{"compound": "COH* → OH* + C* on Hf/N-terminated HfN(100)", "method": "rev-vdW-DF2", "dTS(C-O), breaking bond [Å]": 1.81, "magnitude of the TS imaginary frequency with the slab atoms held fixed [cm-1]": 272, "net atomic Bader charges summed over the adsorbate in the transition state [e]": -0.72, "zero-point energy contribution to the forward activation barrier [eV]": -0.04}
{"compound": "reaction CO* → C* + O* on Si-terminated NiSi2(111) precovered with 7.8 CO per nm²", "system": "1.15 nm² cell", "method": "rev-vdW-DF2", "remark": "the layer has a lower arrangement that the search missed; the surface itself rearranges; the layer is metastable", "dTS(C-O), breaking bond [Å]": 2.24, "magnitude of the TS imaginary frequency with the slab atoms held fixed [cm-1]": 262, "net atomic Bader charges summed over the adsorbate in the transition state [e]": -2.84, "zero-point energy contribution to the forward activation barrier [eV]": -0.05}
{"compound": "elementary step HCO* + * → CH* + O* on NiAl(100) with Al termination", "method": "rev-vdW-DF2", "dTS(C-O), breaking bond [Å]": 2.17, "magnitude of the TS imaginary frequency with the slab atoms held fixed [cm-1]": 315, "net atomic Bader charges summed over the adsorbate in the transition state [e]": -2.71, "zero-point energy contribution to the forward activation barrier [eV]": -0.06}
{"compound": "CH3OH* → CH3* + OH* on N(CH3)2/Mo(321) (N(CH3)2 precoverage = 3.6 nm⁻²)", "system": "1.11 nm² cell", "method": "rev-vdW-DF2", "dTS(C-O), breaking bond [Å]": 1.94, "magnitude of the TS imaginary frequency with the slab atoms held fixed [cm-1]": 479, "net atomic Bader charges summed over the adsorbate in the transition state [e]": -0.35, "zero-point energy contribution to the forward activation barrier [eV]": -0.10}
{"compound": "the reaction CH3OH* → CH3* + OH* on Ir(211) precovered with 1.6 acac per nm²", "system": "1.82 nm² cell, acac: acetylacetonate", "method": "rev-vdW-DF2", "remark": "the layer has a lower arrangement that the search missed; the barrier may be too high, as the path starts above the reactants' lowest state; the search may have missed a lower arrangement of the layer", "dTS(C-O), breaking bond [Å]": 1.85, "magnitude of the TS imaginary frequency with the slab atoms held fixed [cm-1]": 591, "net atomic Bader charges summed over the adsorbate in the transition state [e]": -0.09, "zero-point energy contribution to the forward activation barrier [eV]": -0.14}